First-principles data

the surface reaction HCOO_ads → HCO_ads + O_ads on single-crystal Ru(101̄1) was studied in RPBE//rev-vdW-DF2, where its activation barrier relative to the adsorbed reactant equals 1.13 eV. Within optB88-vdW//rev-vdW-DF2, the surface reaction SiI(CH₃)₃_ads → Si(CH₃)₃_ads + I_ads on single-crystal Mo(110) (remark: the same calculation in rev-vdW-DF2 missed its lab check) is found to have an activation barrier relative to the adsorbed reactant of 0.18 eV and a TS energy vs. gas-phase reactant of -0.99 eV. the reaction Rh(EtCp)(cod)* → Rh(cyclo[C(CHCH3)CHCHCHCH])(cod)* + H* on Rh(111) (cod: 1,5-cyclooctadiene) was studied in RPBE//rev-vdW-DF2 (remark: the reactant is unbound in this method, so this means little), where its activation barrier relative to the adsorbed reactant equals 0.69 eV.